Task: estimate the DFT (r2SCAN) result for tetragonal PTbTi (No. 129).
Answer: elongation of the Wulff polyhedron 1, Wulff shape flatness 1.49, relative area of the most exposed facet family in the Wulff construction 31 %, area-averaged γ of the equilibrium crystal shape (ECS) 1.37 J m-2, energy of formation of a 5 nm nanocrystal -1.023 eV atom⁻¹ and equilibrium crystal shape (ECS) sphericity Ψ 0.92

Q: What does DFT (r2SCAN) give for a (110)-oriented Heusler Co$_2$FeSn surface (No. 225) (remark: on (110), N next to Co and Fe, H to Co)?
A: The energy barrier for NH$_3$ dissociation from the molecularly adsorbed state (r²SCAN) is 0.98 eV, the r2SCAN activation energy for NH$_3$ dissociation from the gas phase is 0.24 eV and the energy of the NH$_3$ dissociation transition state with the r2SCAN functional is 0.244 eV.

Task: estimate the DFT (r2SCAN) result for tetragonal Ca$_2$O$_4$Ti (No. 139) (remark: no self-trapped carrier was found).
Answer: self-trapping energy E$_{ST}$ for electrons 0.00 eV

Task: estimate the r2SCAN+D4 result for monoclinic AsSe$_2$ (No. 12).
Answer: density 5.35 g cm⁻³ and decomposition energy ΔE$_d$ (compound minus competing phases) 58 meV atom⁻¹

Q: What does DFT (r2SCAN) give for La3ScO6 (R-3)?
A: The K$_0$ is 128 GPa.

Q: What does r2SCAN+rVV10 give for orthorhombic Rh$_2$Sc$_7$Te$_2$ (No. 44)?
A: The formation energy is -0.90 eV atom⁻¹.

Task: estimate the RPBE result for a (023)-oriented triclinic Ge$_2$Pd$_{13}$ surface (No. 2).
Answer: surface energy per unit area 1.00 J m-2

Task: estimate the DFT (r2SCAN) result for the (001) surface of V2Ga5 (P4/mbm).
Answer: surface energy per unit area 1.60 J m-2

Task: estimate the BEEF-vdW result for interstitial H in CoB (Pnma) (remark: in a cell of 16 atoms).
Answer: binding energy of a single interstitial H atom -1.37 eV and V(host + one H atom) − V(host) 2.7 Å3

Q: What does DFT (r2SCAN) give for hexagonal Ir$_3$Ru$_4$ (No. 176)?
A: The density is 16.87 g cm⁻³, the decomposition energy ΔE$_d$ (compound minus competing phases) is 16 meV atom⁻¹, the cohesive energy of the solid is 6.67 eV atom⁻¹ and the electronic density of states at the Fermi level N(E$_F$) is 0.74 per eV per atom.

Q: What does DFT (r2SCAN) give for a (110)-oriented monoclinic Ti15ReS32 surface (Cm, no. 8) (remark: may be polar)?
A: The surface energy per unit area is 0.42 J m-2.

Q: What does DFT (r2SCAN) give for NiAs-type RhBi (P63/mmc)?
A: The magnetization M is 0.00 Bohr magnetons per atom.

Q: What does DFT (r2SCAN) give for hexagonal B$_9$Ba$_3$O$_{18}$Y (No. 176)?
A: The formation energy is -2.94 eV atom⁻¹.

Task: estimate the DFT (r2SCAN) result for the (105) surface of Cu4TiTe4 (I-42m).
Answer: surface energy per unit area 0.50 J m-2

Task: estimate the DFT (r2SCAN) result for ScNbRu2 (Fm-3m).
Answer: K$_0$ 208 GPa

Task: estimate the DFT (r2SCAN) result for orthorhombic Nd2FeCo17Si8 (Fmmm, no. 69).
Answer: mean atomic volume 12.4 A^3/atom

Task: estimate the DFT (r2SCAN) result for Na4TiO4 (P-1).
Answer: mean atomic volume 13.8 A^3/atom

Q: What does DFT (r2SCAN) give for TmCoSi (P4/nmm)?
A: The formation energy is -0.74 eV atom⁻¹.

Task: estimate the r2SCAN with independent particles and HSE06's gap result for orthorhombic Ag$_2$GeO$_3$ (No. 19) (gap: HSE06, wavelength: 589, thickness: 500).
Answer: spread of the absorption onset energy E$_{onset}$ between polarisations 0.48 eV, α at λ = 589 nm 3.41 per μm, theoretical maximum solar cell efficiency for a film 500 nm thick 30.6 % and IPA optical dielectric constant 4.80

Task: estimate the DFT (r2SCAN) result for Gd7Ni8SbO16 (P-1).
Answer: G 21 GPa and Young's modulus E 60 GPa

Task: estimate the DFT (r2SCAN) result for hexagonal AsSi (No. 194).
Answer: magnetization M 0.00 Bohr magnetons per atom

Q: What does DFT (r2SCAN) give for a (100)-oriented tetragonal ordered AlSb$_{0.5}$P$_{0.5}$ surface (No. 115)?
A: The surface energy per unit area is 0.72 J m-2.

Q: What does PBE0 give for triclinic AgBa$_3$F$_{32}$La$_8$ (No. 1)?
A: The calculated band gap E$_g$ is 3.86 eV.

Task: estimate the DFT (r2SCAN) result for the (201) surface of YPtSi (Pnma).
Answer: work function φ 3.53 eV

Q: What does r2SCAN+rVV10 give for hexagonal Cl$_3$In (No. 194)?
A: The mean atomic volume is 29.6 A^3/atom.

Task: estimate the hybrid DFT (HSE06) result for orthorhombic HgS$_2$ (No. 61).
Answer: calculated band gap E$_g$ 1.81 eV

Q: What does r2SCAN+rVV10 give for a (100)-oriented tetragonal CdSiTe$_4$Tl$_2$ surface (No. 121)?
A: The surface energy per unit area is 0.31 J m-2.

Q: What does DFT (r2SCAN) give for a (210)-oriented cubic AuNb$_6$Rh surface (No. 200)?
A: The surface energy per unit area is 2.50 J m-2.

Q: What does DFT (r2SCAN) give for cubic ordered Hf$_{0.5}$Zr$_{0.5}$Rh (No. 225)?
A: The K$_0$ is 181 GPa.

Q: What does hybrid DFT (HSE06) give for Cd2V2O7 (C2/m)?
A: The magnetization M is 0.00 Bohr magnetons per atom.

Task: estimate the r2SCAN+rVV10 result for trigonal AsSb$_4$Te$_7$ (No. 164).
Answer: density 6.40 g cm⁻³, decomposition energy ΔE$_d$ (compound minus competing phases) 52 meV atom⁻¹, cohesive energy of the solid 2.71 eV atom⁻¹ and electronic density of states at the Fermi level N(E$_F$) 0.41 per eV per atom

Task: estimate the RPBE result for a (210)-oriented orthorhombic GaZr surface (No. 62).
Answer: DFT-RPBE adsorption energy E$_{ads}$ of H -0.614 eV